Simulation summary

Task: estimate the RPBE result for the (001) surface of PrCo2B2 (I4/mmm).
Answer: E_ads(O) from RPBE -2.20 eV, energy of adsorption of CH₃ (GGA-RPBE) 0.52 eV and RPBE-calculated ΔE_ads(O) − ΔE_ads(CH₃) -2.73 eV

Q: What does RPBE give for a (101̄2) slab of hexagonal ThCuGe (P6₃/mmc, no. 194)?
A: The E_ads(O) from RPBE is -2.67 eV.

Task: estimate the RPBE result for a (110) slab of body-centered cubic W.
Answer: E_ads(O) from RPBE -1.52 eV

Task: estimate the RPBE result for the (111) surface of Pt6AuSb (Fm-3m).
Answer: E_ads(O) from RPBE 1.77 eV, energy of adsorption of OH (GGA-RPBE) 0.49 eV and RPBE-calculated ΔE_ads(O) − ΔE_ads(OH) 1.28 eV

Task: estimate the RPBE result for the (110) surface of MgPd2Sn (Fm-3m).
Answer: E_ads(O) from RPBE 0.68 eV, energy of adsorption of CO (GGA-RPBE) -0.53 eV and RPBE-calculated ΔE_ads(O) − ΔE_ads(CO) 1.21 eV

Task: estimate the RPBE result for a (310) slab of monoclinic PdPtIn (C2/m, no. 12).
Answer: E_ads(O) from RPBE 1.46 eV, energy of adsorption of OH (GGA-RPBE) 0.58 eV and RPBE-calculated ΔE_ads(O) − ΔE_ads(OH) 0.88 eV

Task: estimate the RPBE result for a (001) slab of monoclinic Pt₃Zn (P2/m, no. 10).
Answer: E_ads(O) from RPBE 1.79 eV

Q: What does RPBE give for the (001) surface of TbZrNi2Sb2 (P-4m2)?
A: The E_ads(O) from RPBE is -1.12 eV.

Task: estimate the RPBE result for the (100) surface of CsPdTe (P21/c).
Answer: E_ads(O) from RPBE 1.52 eV

Task: estimate the RPBE result for the (11-20) surface of SmNiSb (P63/mmc).
Answer: E_ads(O) from RPBE -1.63 eV

Q: What does RPBE give for the (001) surface of Pt23Ag8Ge5 (C2)?
A: The E_ads(O) from RPBE is 2.38 eV, the energy of adsorption of OOH (GGA-RPBE) is 4.35 eV and the RPBE-calculated ΔE_ads(O) − ΔE_ads(OOH) is -1.98 eV.

Q: What does RPBE give for the (0001) surface of MgSc3W6N12 (P312)?
A: The E_ads(O) from RPBE is 1.19 eV.

Task: estimate the RPBE result for a (0001) slab of rhombohedral Li₂Ac₃Rh₇ (R3̄m, no. 166).
Answer: E_ads(O) from RPBE -0.66 eV

Q: What does RPBE give for a (001) slab of monoclinic HfZr₂ (C2/m, no. 12)?
A: The E_ads(O) from RPBE is -2.81 eV.

Task: estimate the RPBE result for a (001) slab of orthorhombic BaPaRhIr (Pmmn, no. 59).
Answer: E_ads(O) from RPBE -1.10 eV

Q: What does RPBE give for a (001) slab of monoclinic Ta₅Ni₆Sn₆ (Cm, no. 8)?
A: The E_ads(O) from RPBE is -2.24 eV.